Calculated properties

compound & symmetry & functional & formation energy from the elements [eV/atom] \\
\hline
Cd1 K1 Sb1 & P6$_3$/mmc & TM & -0.3 \\